Relaxed structures from a DFT study of these cases:
- Mg on Ga's site with added H near the interface of Al2O3 on GaN(0001)
- Mg on Ga's site near the interface of Al2O3 on GaN(0001)

They can include metastable forms and reference structures, such as a clean host or a free molecule. Learned potentials proposed many of the starting structures, and made any amorphous part.

A periodic cell (Al52Ga74H5MgN75O79), relaxed in r2SCAN:
286
Lattice="11.4785 0 0 -0.4415 11.47 0 -0.3313 -0.3754 23.6772" pbc="T T T"
N 7.866 5.5 0.034
N 0.798 10.089 0.031
N 8.745 2.46 0.105
N 2.53 4.01 0.07
N 10.957 4.787 0.116
N 6.97 8.554 0.144
N 6.548 0.175 0.218
N 0.34 1.689 0.18
N 4.755 6.265 0.161
N 1.688 7.063 0.241
N 3.912 9.367 0.185
N 10.049 7.834 0.288
N 9.16 10.89 0.28
Ga 5.17 1.487 0.658
Ga 2.161 2.199 0.687
Ga 7.361 3.741 0.668
Ga 4.316 4.47 0.743
Ga 2.549 10.629 0.735
Ga 8.307 0.736 0.845
Ga 10.48 3.011 0.762
Ga 1.227 5.244 0.792
Ga 9.581 6.005 0.798
Ga 6.561 6.752 0.767
Ga 3.486 7.571 0.804
Ga 0.347 8.358 0.826
Ga 5.68 9.832 0.813
Ga 10.971 11.339 0.791
Ga 8.69 9.085 0.88
N 5.202 1.448 2.646
N 2.116 2.209 2.654
N 10.51 2.974 2.713
N 7.405 3.733 2.667
N 4.314 4.492 2.705
N 1.233 5.264 2.733
N 9.619 6.015 2.746
N 6.537 6.79 2.727
N 3.443 7.558 2.739
N 5.664 9.859 2.748
N 2.55 10.625 2.703
N 10.962 11.376 2.733
N 8.297 0.695 2.771
N 0.361 8.331 2.76
N 8.731 9.093 2.801
Ga 3.446 0.954 3.306
Ga 5.651 3.221 3.323
Ga 3.887 9.349 3.335
Ga 6.518 0.189 3.358
Ga 0.362 1.7 3.351
Ga 8.736 2.488 3.365
Ga 2.554 3.98 3.351
Ga 10.948 4.75 3.382
Ga 7.848 5.502 3.355
Ga 4.77 6.273 3.35
Ga 1.679 7.043 3.383
Ga 10.064 7.803 3.384
Ga 6.967 8.57 3.401
Ga 0.799 10.11 3.395
Ga 9.187 10.885 3.392
N 6.526 0.182 5.31
N 3.448 0.961 5.262
N 0.361 1.694 5.306
N 8.75 2.469 5.322
N 5.656 3.232 5.284
N 2.549 3.983 5.311
N 10.948 4.747 5.336
N 7.853 5.518 5.306
N 4.765 6.29 5.305
N 1.673 7.033 5.324
N 10.065 7.805 5.327
N 6.975 8.588 5.345
N 3.898 9.336 5.288
N 0.808 10.103 5.345
N 9.194 10.878 5.336
Ga 2.605 10.635 5.833
Ga 5.205 1.46 5.935
Ga 7.419 3.74 5.947
Ga 4.321 4.5 5.921
Ga 6.536 6.795 5.946
Ga 3.431 7.558 5.938
Ga -0.082 -0.081 5.996
Ga 8.301 0.68 5.956
Ga 2.114 2.202 5.964
Ga 10.52 2.959 5.98
Ga 1.23 5.256 5.984
Ga 9.616 6.022 5.962
Ga 0.35 8.303 5.995
Ga 8.757 9.089 5.973
Ga 5.648 9.869 5.95
H 1.619 11.029 7.739
N 2.601 10.743 7.819
N -0.077 -0.069 7.926
N 8.289 0.667 7.909
N 5.211 1.48 7.884
N 2.11 2.191 7.932
N 10.523 2.949 7.94
N 7.422 3.74 7.896
N 4.315 4.517 7.867
N 9.585 5.99 7.91
N 6.533 6.818 7.892
N 3.403 7.577 7.891
N 0.308 8.182 7.905
N 8.759 9.089 7.925
N 5.59 9.889 7.902
N 1.221 5.225 7.955
Ga 8.743 2.449 8.538
Ga 5.653 3.258 8.504
Ga 2.573 3.972 8.544
Ga 4.761 6.307 8.486
Ga 6.968 8.624 8.511
Ga 3.836 9.341 8.547
Ga 6.517 0.206 8.552
Ga 3.494 1.022 8.612
Ga 0.347 1.658 8.634
Ga 10.901 4.739 8.578
Ga 7.832 5.524 8.558
Ga 1.651 7.022 8.574
Ga 10.046 7.744 8.578
Ga 9.205 10.892 8.567
Mg 0.581 9.924 8.787
N 5.633 3.257 10.43
N 4.776 6.326 10.408
N 6.984 8.67 10.442
N 6.489 0.249 10.496
N 3.407 0.923 10.549
N 8.74 2.45 10.478
N 2.603 3.968 10.509
N 7.808 5.533 10.521
N 10.067 7.745 10.544
N 3.835 9.384 10.472
N 9.228 10.886 10.525
N 0.35 1.629 10.64
N 10.873 4.738 10.556
N 1.69 7.017 10.568
N 0.799 9.991 10.749
Ga 1.222 5.206 11.01
Ga 10.476 2.922 11.144
Ga 7.395 3.718 11.054
Ga 4.377 4.559 11.069
Ga 6.508 6.873 11.069
Ga 3.476 7.585 11.086
Ga 8.777 9.109 11.089
Ga 5.627 9.925 11.051
Ga 8.286 0.664 11.173
Ga 5.16 1.523 11.178
Ga 2.123 2.21 11.218
Ga 2.522 10.61 11.248
Ga 9.53 6.016 11.276
Ga 0.336 8.218 11.311
Ga -0.51 11.267 11.357
H 8.304 0.613 12.707
O 1.097 5.032 12.844
O 6.589 7.394 12.832
O 4.814 1.933 12.946
O 7.32 3.376 12.878
O 4.771 4.78 12.913
O 3.882 7.512 12.886
O 9.08 8.976 12.925
O 5.332 9.996 12.867
O 1.837 2.458 13.06
O 10.392 3.003 13.085
O 9.032 6.135 13.137
O 2.564 10.865 13.129
O 0.215 7.852 13.208
O -0.292 10.764 13.174
Al 5.605 3.314 13.746
Al 8.148 7.683 13.664
Al 0.501 3.595 13.797
Al 5.3 8.383 13.804
Al 8.726 2.903 13.891
Al 4.027 6.069 13.915
Al 4.182 10.896 13.94
Al 0.836 6.375 13.957
Al 10.565 9.22 14.096
Al 1.133 11.161 14.342
Al 2.827 2.42 14.555
O 8.65 1.33 14.755
O -0.298 5.234 14.833
O 2.432 6.198 14.764
Al 9.334 5.739 14.916
O 6.966 8.626 14.856
O 5.527 0.476 15.021
O 4.117 3.607 15
O 4.261 9.422 14.973
O 5.085 6.858 15.058
O 9.637 7.629 15.11
O 0.423 0.801 15.22
O 6.647 2.982 15.23
O 8.973 4.019 15.19
O 3.03 0.774 15.256
O 0.717 9.639 15.253
O 9.437 10.248 15.25
Al 10.147 0.508 15.379
O 1.346 3.169 15.372
Al 7.019 1.179 15.596
O 7.527 5.944 15.658
Al 7.949 9.645 15.957
Al 6.499 7.32 16.126
Al 7.458 4.225 16.293
Al 4.489 0.853 16.507
Al 2.425 6.501 16.51
Al -0.158 5.072 16.636
O 7.237 11.098 16.568
Al 0.615 1.991 16.657
Al 4.342 3.973 16.73
Al 4.072 9.167 16.663
O 10.308 1.458 16.852
O 0.746 6.51 16.891
O 2.591 8.224 16.852
Al 0.978 9.102 16.901
O 9.73 5.832 16.971
Al 9.615 7.617 17.024
O 7.962 8.274 17.093
O 6.139 1.454 17.213
O 3.807 2.383 17.292
O 5.325 8.058 17.349
O 5.919 4.534 17.372
O 3.227 5.224 17.419
O 10.768 8.901 17.444
O -0.006 3.569 17.521
O 3.975 10.761 17.463
O 8.495 3.829 17.78
Al 9.537 2.463 18.042
Al 7.131 0.377 18.086
O 1.498 1.413 18.144
O 1.557 9.864 18.482
Al 9.058 5.369 18.702
O 8.478 1.192 18.773
Al 3.295 2.33 18.98
O 9.694 7.231 19.015
Al 5.071 7.682 19.064
Al 10.265 9.305 19.124
Al 1.526 -0.014 19.215
Al 5.891 4.644 19.201
O 5.899 10.799 19.257
O -0.635 11.024 19.314
Al 0.306 3.47 19.389
O 2.133 3.689 19.36
Al 2.925 5.33 19.375
O 4.646 6.017 19.425
O 3.746 8.816 19.428
O 8.676 10.127 19.353
Al 4.085 10.657 19.361
O 10.55 2.204 19.509
O 10.701 4.964 19.463
O 1.67 6.649 19.457
O 3.394 0.609 19.603
Al 9.856 0.503 19.68
O 4.809 3.277 19.674
O 7.532 5.216 19.708
Al 1.943 8.452 19.653
Al -0.197 6.672 19.821
O 6.499 8.097 19.935
Al 7.108 9.692 19.864
O 0.115 8.509 20.084
O 1.579 -0.276 21.14
O 6.732 2.085 21.34
O 0.533 3.62 21.312
O 3.042 5.146 21.303
O 3.978 10.626 21.325
O 9.322 0.631 21.414
O 3.403 2.29 21.547
O 5.807 4.775 21.529
O 2.041 8.654 21.473
Al 5.241 2.943 21.552
O 8.96 3.86 21.577
Al 7.603 5.135 21.649
O 10.79 6.324 21.563
O 7.238 9.762 21.634
Al 3.166 0.461 21.673
O 8.024 6.923 21.723
O 4.832 7.646 21.741
O 10.023 9.265 21.737
Al 0.475 9.594 21.763
Al 8.348 2.135 21.894
Al 2.234 3.649 21.858
Al 10.606 4.522 21.91
Al 6.634 8.07 21.884
Al 4.48 5.9 21.977
Al 3.667 9.007 22.007
Al 9.63 7.529 22.14
Al 8.762 10.479 22.141
H -0.017 1.292 22.836
H 6.256 -0.229 22.875
H 1.35 6.713 22.898
N 3.098 0.514 23.646
N 5.265 2.869 23.641

A periodic cell (Al52Ga74H5MgN75O79), relaxed in r2SCAN:
286
Lattice="11.4785 0 0 -0.4415 11.47 0 -0.3313 -0.3754 23.6772" pbc="T T T"
N 7.87 5.503 0.028
N 0.802 10.089 0.029
N 8.752 2.461 0.095
N 2.532 4.008 0.074
N 10.962 4.789 0.113
N 6.972 8.554 0.139
N 6.55 0.174 0.219
N 0.346 1.689 0.181
N 4.756 6.269 0.158
N 1.693 7.065 0.245
N 3.912 9.368 0.181
N 10.055 7.835 0.285
N 9.166 10.887 0.275
Ga 5.171 1.486 0.66
Ga 2.167 2.197 0.694
Ga 7.369 3.742 0.656
Ga 4.317 4.475 0.739
Ga 2.552 10.629 0.739
Ga 8.316 0.736 0.831
Ga 10.486 3.012 0.757
Ga 1.23 5.247 0.794
Ga 9.586 6.006 0.794
Ga 6.563 6.752 0.763
Ga 3.49 7.576 0.811
Ga 0.352 8.361 0.829
Ga 5.679 9.826 0.81
Ga 10.977 11.338 0.791
Ga 8.693 9.084 0.876
N 5.205 1.447 2.653
N 2.126 2.206 2.663
N 10.518 2.977 2.709
N 7.418 3.736 2.652
N 4.313 4.5 2.699
N 1.24 5.266 2.734
N 9.626 6.018 2.74
N 6.541 6.788 2.722
N 3.449 7.569 2.746
N 5.661 9.85 2.744
N 2.553 10.628 2.704
N 10.972 11.377 2.732
N 8.313 0.697 2.754
N 0.369 8.336 2.763
N 8.734 9.093 2.794
Ga 6.539 0.176 3.326
Ga 3.446 0.942 3.325
Ga 5.659 3.237 3.291
Ga 7.856 5.505 3.348
Ga 0.367 1.701 3.35
Ga 8.742 2.488 3.353
Ga 2.558 3.98 3.353
Ga 10.955 4.755 3.379
Ga 4.773 6.281 3.351
Ga 1.686 7.046 3.387
Ga 10.071 7.806 3.38
Ga 6.971 8.568 3.396
Ga 3.882 9.361 3.364
Ga 0.81 10.115 3.411
Ga 9.198 10.884 3.384
N 5.671 3.262 5.247
N 6.565 0.162 5.268
N 3.466 0.955 5.294
N 0.368 1.701 5.306
N 8.755 2.471 5.311
N 2.552 3.979 5.316
N 10.957 4.754 5.332
N 7.864 5.522 5.299
N 4.769 6.295 5.306
N 1.685 7.035 5.327
N 10.072 7.807 5.32
N 6.982 8.584 5.338
N 3.883 9.362 5.317
N 9.207 10.875 5.325
N 0.807 10.109 5.356
Ga 5.268 1.471 5.8
Ga 8.324 0.675 5.943
Ga 7.43 3.748 5.934
Ga 4.322 4.505 5.911
Ga 6.543 6.794 5.942
Ga 5.653 9.865 5.946
Ga -0.075 -0.075 6.003
Ga 2.123 2.196 5.964
Ga 10.523 2.969 5.966
Ga 1.238 5.261 5.988
Ga 9.624 6.03 5.96
Ga 3.44 7.574 5.951
Ga 0.355 8.304 5.991
Ga 8.765 9.09 5.966
Ga 2.573 10.647 5.972
H 4.552 0.938 7.837
N 5.409 1.477 7.758
N -0.1 -0.037 7.925
N 8.336 0.665 7.897
N 2.055 2.209 7.944
N 10.491 2.988 7.927
N 7.407 3.736 7.885
N 4.304 4.503 7.861
N 9.59 6.006 7.908
N 6.542 6.803 7.887
N 3.432 7.581 7.903
N 0.326 8.197 7.9
N 8.779 9.084 7.918
N 5.658 9.869 7.896
N 2.622 10.662 7.905
N 1.229 5.231 7.96
Ga 6.612 0.152 8.546
Ga 8.728 2.455 8.53
Ga 5.638 3.266 8.494
Ga 4.767 6.303 8.483
Ga 7 8.6 8.507
Ga 0.253 1.689 8.629
Ga 2.569 3.973 8.563
Ga 10.903 4.764 8.576
Ga 7.842 5.519 8.552
Ga 1.671 7.042 8.568
Ga 10.076 7.765 8.575
Ga 3.882 9.372 8.554
Mg 0.756 10.015 8.608
Ga 9.231 10.875 8.569
Ga 2.946 0.802 8.81
N 5.62 3.24 10.409
N 4.782 6.308 10.407
N 6.995 8.655 10.44
N 6.485 0.235 10.478
N 8.73 2.445 10.471
N 2.595 3.963 10.525
N 7.809 5.519 10.515
N 10.068 7.739 10.54
N 3.855 9.371 10.499
N 9.22 10.883 10.526
N 3.345 0.908 10.634
N 0.335 1.642 10.642
N 10.87 4.74 10.553
N 1.697 7.018 10.563
N 0.804 10 10.672
Ga 7.385 3.709 11.047
Ga 1.215 5.218 11.008
Ga 5.152 1.505 11.144
Ga 10.458 2.931 11.148
Ga 4.373 4.549 11.071
Ga 6.514 6.861 11.066
Ga 3.487 7.572 11.083
Ga 8.783 9.102 11.085
Ga 5.639 9.907 11.056
Ga 8.284 0.659 11.172
Ga 2.087 2.238 11.283
Ga 9.529 6.015 11.274
Ga 0.338 8.235 11.265
Ga 2.512 10.548 11.297
Ga -0.503 11.253 11.322
H 8.28 0.612 12.706
O 1.082 5.039 12.841
O 6.593 7.378 12.83
O 4.841 1.907 12.912
O 7.307 3.379 12.872
O 4.754 4.761 12.915
O 3.885 7.496 12.887
O 9.079 8.972 12.922
O 5.358 9.982 12.876
O 1.808 2.477 13.11
O 10.37 3.013 13.084
O 9.03 6.129 13.136
O -0.273 10.756 13.148
O 0.218 7.867 13.188
O 2.571 10.843 13.163
Al 5.589 3.292 13.736
Al 8.151 7.678 13.661
Al 0.461 3.625 13.816
Al 5.307 8.359 13.805
Al 8.705 2.903 13.89
Al 4.017 6.055 13.919
Al 0.826 6.39 13.944
Al 4.203 10.868 13.936
Al 10.569 9.224 14.077
Al 1.124 11.173 14.347
Al 2.768 2.442 14.622
O 8.629 1.327 14.751
O -0.309 5.237 14.823
O 2.418 6.198 14.765
Al 9.324 5.734 14.918
O 6.966 8.61 14.855
O 5.495 0.478 15.022
O 4.096 3.599 15.005
O 4.272 9.403 14.976
O 5.084 6.838 15.058
O 9.637 7.62 15.108
O 0.391 0.816 15.199
O 6.634 2.979 15.224
O 8.97 4.009 15.194
O 9.429 10.243 15.236
O 2.981 0.795 15.289
O 0.709 9.656 15.256
Al 10.121 0.502 15.374
O 1.293 3.198 15.413
Al 6.997 1.172 15.594
O 7.524 5.933 15.659
Al 7.946 9.636 15.954
Al 6.497 7.308 16.128
Al 7.453 4.216 16.297
Al 4.465 0.85 16.512
Al 2.41 6.49 16.515
Al -0.169 5.036 16.627
O 7.225 11.09 16.558
Al 0.579 1.968 16.667
Al 4.344 3.971 16.735
Al 4.063 9.153 16.664
O 2.57 8.219 16.848
O 10.285 1.417 16.866
O 0.743 6.455 16.918
Al 0.976 9.13 16.905
O 9.727 5.82 16.968
Al 9.619 7.607 17.02
O 7.964 8.265 17.091
O 6.125 1.446 17.21
O 3.798 2.386 17.299
O 5.319 8.046 17.347
O 5.919 4.529 17.376
O 3.234 5.224 17.42
O 10.772 8.894 17.442
O -0.074 3.536 17.535
O 3.961 10.752 17.457
O 8.486 3.821 17.784
Al 9.545 2.464 18.045
Al 7.128 0.375 18.081
O 1.476 1.402 18.139
O 1.558 9.87 18.486
Al 9.058 5.363 18.701
O 8.469 1.193 18.775
Al 3.304 2.336 18.994
O 9.696 7.225 19.009
Al 5.068 7.678 19.065
Al 10.26 9.295 19.124
Al 1.518 -0.013 19.221
Al 5.893 4.645 19.206
O 5.891 10.795 19.249
O 2.123 3.686 19.347
O 8.669 10.122 19.341
O -0.641 11.013 19.32
Al 0.297 3.458 19.4
Al 2.922 5.326 19.374
O 4.645 6.014 19.43
O 3.742 8.813 19.42
Al 4.077 10.655 19.355
O 10.543 2.191 19.525
O 10.698 4.957 19.471
O 1.674 6.647 19.462
O 3.389 0.611 19.598
Al 9.846 0.493 19.675
O 4.809 3.278 19.677
O 7.533 5.218 19.708
Al 1.94 8.449 19.652
Al -0.193 6.666 19.816
O 6.498 8.095 19.932
Al 7.103 9.691 19.86
O 0.116 8.504 20.079
O 1.576 -0.273 21.142
O 6.733 2.088 21.339
O 0.535 3.614 21.315
O 3.042 5.138 21.302
O 3.974 10.625 21.319
O 9.316 0.623 21.409
O 3.401 2.29 21.542
O 5.808 4.776 21.529
O 2.04 8.655 21.47
Al 5.244 2.944 21.556
O 8.962 3.861 21.574
Al 7.606 5.136 21.648
O 10.796 6.324 21.561
O 7.238 9.761 21.63
Al 3.164 0.461 21.675
O 8.028 6.925 21.719
O 4.831 7.647 21.737
O 10.024 9.263 21.729
Al 0.475 9.594 21.762
Al 8.352 2.134 21.884
Al 2.233 3.646 21.866
Al 10.609 4.523 21.906
Al 6.635 8.069 21.881
Al 4.479 5.901 21.973
Al 3.666 9.007 22.006
Al 9.635 7.527 22.138
Al 8.763 10.475 22.137
H -0.005 1.292 22.837
H 6.253 -0.23 22.875
H 1.356 6.717 22.902
N 3.101 0.514 23.646
N 5.266 2.87 23.641

A periodic cell (Al52Ga74H5MgN75O79), relaxed in r2SCAN:
286
Lattice="11.4785 0 0 -0.4415 11.47 0 -0.3313 -0.3754 23.6772" pbc="T T T"
N 7.868 5.496 0.033
N 0.797 10.086 0.028
N 8.748 2.457 0.105
N 2.533 4.007 0.067
N 10.957 4.783 0.114
N 6.971 8.553 0.144
N 6.551 0.17 0.217
N 0.343 1.687 0.184
N 4.758 6.266 0.159
N 1.69 7.065 0.239
N 3.914 9.364 0.18
N 10.051 7.831 0.288
N 9.163 10.889 0.28
Ga 5.173 1.482 0.653
Ga 2.166 2.196 0.687
Ga 7.364 3.737 0.669
Ga 4.323 4.469 0.733
Ga 2.55 10.622 0.732
Ga 8.309 0.732 0.846
Ga 10.482 3.008 0.764
Ga 1.228 5.246 0.784
Ga 9.583 6.002 0.799
Ga 6.564 6.75 0.765
Ga 3.488 7.572 0.807
Ga 0.349 8.357 0.829
Ga 5.678 9.828 0.817
Ga 10.974 11.336 0.794
Ga 8.691 9.083 0.881
N 5.207 1.443 2.639
N 2.126 2.206 2.659
N 10.512 2.972 2.717
N 7.41 3.728 2.67
N 4.328 4.494 2.691
N 1.23 5.269 2.724
N 9.623 6.011 2.747
N 6.544 6.788 2.723
N 3.446 7.56 2.74
N 2.545 10.614 2.691
N 10.964 11.376 2.736
N 8.299 0.693 2.772
N 0.362 8.334 2.762
N 8.732 9.091 2.801
N 5.658 9.856 2.751
Ga 3.457 0.926 3.297
Ga 0.366 1.698 3.344
Ga 5.652 3.214 3.318
Ga 2.565 3.996 3.317
Ga 4.775 6.278 3.345
Ga 6.519 0.183 3.359
Ga 8.738 2.483 3.369
Ga 10.952 4.748 3.384
Ga 7.851 5.5 3.355
Ga 1.681 7.047 3.384
Ga 10.067 7.801 3.385
Ga 6.965 8.57 3.398
Ga 3.878 9.354 3.359
Ga 0.803 10.112 3.409
Ga 9.188 10.883 3.394
N 3.467 0.92 5.244
N 6.529 0.176 5.309
N 0.385 1.702 5.313
N 8.757 2.463 5.332
N 5.656 3.223 5.28
N 2.569 4.017 5.269
N 10.953 4.738 5.345
N 7.859 5.513 5.307
N 4.774 6.299 5.297
N 1.674 7.038 5.325
N 10.065 7.797 5.327
N 6.974 8.587 5.338
N 3.877 9.349 5.303
N 9.192 10.879 5.339
N 0.787 10.107 5.353
Ga 2.186 2.215 5.821
Ga 5.204 1.444 5.937
Ga 7.416 3.737 5.941
Ga 4.339 4.513 5.906
Ga 6.542 6.796 5.943
Ga 3.437 7.568 5.944
Ga -0.084 -0.073 5.997
Ga 8.294 0.671 5.961
Ga 10.529 2.95 5.977
Ga 1.237 5.262 5.977
Ga 9.62 6.018 5.969
Ga 0.347 8.307 6.001
Ga 8.755 9.082 5.963
Ga 5.637 9.863 5.955
Ga 2.563 10.627 5.97
N 2.288 2.292 7.796
N 11.307 -0.086 7.928
N 8.265 0.663 7.919
N 5.173 1.467 7.886
H 1.274 2.303 7.854
N 7.402 3.744 7.893
N 4.351 4.542 7.853
N 9.599 5.987 7.919
N 6.548 6.81 7.889
N 3.424 7.571 7.894
N 0.322 8.221 7.912
N 8.754 9.049 7.914
N 5.641 9.871 7.902
N 2.596 10.651 7.879
N 10.509 2.941 7.964
N 1.224 5.231 7.953
Ga 8.674 2.455 8.54
Ga 5.63 3.238 8.501
Ga 2.633 4.056 8.543
Ga 4.779 6.324 8.486
Ga 6.971 8.604 8.514
Ga 3.853 9.373 8.526
Ga 6.486 0.196 8.551
Ga 3.438 0.888 8.573
Ga 10.91 4.746 8.596
Ga 7.839 5.526 8.561
Ga 1.661 7.055 8.565
Ga 10.08 7.76 8.581
Mg 0.786 10.064 8.622
Ga 9.133 10.816 8.569
Ga -0.105 1.488 8.869
N 5.616 3.251 10.429
N 4.773 6.318 10.411
N 6.977 8.661 10.448
N 6.463 0.25 10.502
N 3.369 0.92 10.527
N 8.725 2.448 10.482
N 2.591 3.967 10.494
N 7.804 5.527 10.525
N 10.06 7.741 10.544
N 3.841 9.376 10.476
N 9.197 10.878 10.53
N 10.867 4.739 10.571
N 1.691 7.016 10.56
N 0.282 1.617 10.716
N 0.784 9.999 10.681
Ga 1.219 5.215 11.012
Ga 7.373 3.718 11.055
Ga 4.37 4.558 11.074
Ga 6.501 6.867 11.074
Ga 3.477 7.59 11.081
Ga 8.763 9.092 11.097
Ga 5.615 9.917 11.056
Ga 8.256 0.658 11.181
Ga 5.118 1.518 11.166
Ga 2.107 2.207 11.195
Ga 10.429 2.959 11.211
Ga 2.506 10.594 11.225
Ga 9.523 6.024 11.282
Ga 0.337 8.233 11.269
Ga -0.531 11.201 11.376
H 8.292 0.617 12.715
O 1.099 5.025 12.843
O 6.581 7.381 12.839
O 4.756 1.95 12.943
O 7.304 3.365 12.876
O 4.763 4.779 12.916
O 3.881 7.513 12.886
O 9.07 8.963 12.932
O 5.335 9.997 12.877
O 1.821 2.45 13.031
O 10.375 3.012 13.12
O 9.028 6.126 13.145
O 2.554 10.845 13.114
O 0.211 7.843 13.185
O -0.294 10.727 13.18
Al 5.594 3.308 13.748
Al 8.137 7.671 13.669
Al 0.508 3.593 13.806
Al 5.296 8.385 13.806
Al 8.696 2.901 13.918
Al 4.027 6.074 13.913
Al 0.837 6.376 13.947
Al 4.167 10.89 13.941
Al 10.563 9.189 14.101
Al 1.135 11.129 14.342
Al 2.854 2.39 14.5
O 8.653 1.317 14.759
O -0.286 5.229 14.839
O 2.431 6.194 14.759
Al 9.34 5.735 14.924
O 6.964 8.619 14.859
O 5.53 0.478 15.006
O 4.127 3.584 14.999
O 4.257 9.421 14.977
O 5.079 6.856 15.065
O 9.643 7.623 15.114
O 3.045 0.749 15.233
O 0.434 0.776 15.221
O 6.667 2.973 15.217
O 8.972 4.021 15.203
O 0.718 9.606 15.253
O 9.438 10.241 15.253
Al 10.157 0.499 15.378
O 1.375 3.14 15.35
Al 7.022 1.165 15.594
O 7.526 5.943 15.664
Al 7.949 9.639 15.956
Al 6.496 7.318 16.13
Al 7.454 4.224 16.297
Al 4.492 0.849 16.5
Al 2.432 6.502 16.503
Al 0.635 1.991 16.645
Al -0.148 5.091 16.644
O 7.23 11.087 16.567
Al 4.331 3.961 16.727
Al 4.078 9.167 16.667
O 10.32 1.478 16.835
O 0.746 6.545 16.875
O 2.606 8.218 16.858
Al 0.975 9.064 16.902
O 9.734 5.832 16.973
Al 9.611 7.616 17.032
O 7.961 8.27 17.094
O 6.143 1.451 17.205
O 3.806 2.37 17.292
O 5.912 4.521 17.366
O 3.216 5.214 17.413
O 5.33 8.058 17.353
O 10.761 8.901 17.449
O 0.034 3.583 17.509
O 3.981 10.761 17.464
O 8.496 3.827 17.782
Al 9.532 2.456 18.034
Al 7.128 0.371 18.083
O 1.501 1.407 18.141
O 1.555 9.851 18.477
Al 9.059 5.366 18.705
O 8.482 1.182 18.761
Al 3.299 2.321 18.983
O 9.691 7.225 19.018
Al 5.073 7.679 19.067
Al 10.266 9.305 19.129
Al 1.53 -0.023 19.208
Al 5.89 4.638 19.197
O 5.901 10.797 19.26
O -0.633 11.023 19.313
Al 0.312 3.468 19.379
O 2.14 3.682 19.364
Al 2.925 5.326 19.374
O 4.646 6.012 19.416
O 3.748 8.813 19.429
O 8.678 10.126 19.354
Al 4.088 10.653 19.363
O 10.551 2.205 19.495
O 10.706 4.962 19.453
O 1.668 6.644 19.453
O 3.394 0.601 19.602
Al 9.858 0.502 19.678
O 4.813 3.269 19.672
O 7.53 5.214 19.705
Al 1.944 8.447 19.653
Al -0.198 6.669 19.824
O 6.503 8.095 19.936
Al 7.111 9.69 19.866
O 0.115 8.504 20.085
O 1.58 -0.283 21.137
O 6.736 2.081 21.335
O 0.533 3.616 21.307
O 3.043 5.144 21.3
O 3.98 10.622 21.324
O 9.326 0.63 21.411
O 3.405 2.285 21.543
O 5.807 4.771 21.527
O 2.042 8.647 21.472
Al 5.245 2.938 21.55
O 8.961 3.857 21.574
Al 7.603 5.132 21.649
O 10.788 6.317 21.562
O 7.241 9.761 21.635
Al 3.166 0.456 21.673
O 8.024 6.92 21.723
O 4.834 7.642 21.736
O 10.023 9.262 21.734
Al 0.477 9.589 21.763
Al 8.35 2.133 21.895
Al 2.235 3.644 21.853
Al 10.607 4.516 21.91
Al 6.636 8.069 21.886
Al 4.481 5.897 21.977
Al 3.669 9.002 22.005
Al 9.631 7.525 22.141
Al 8.765 10.478 22.14
H -0.014 1.289 22.84
H 6.261 -0.238 22.874
H 1.355 6.721 22.896
N 3.099 0.509 23.644
N 5.27 2.865 23.635
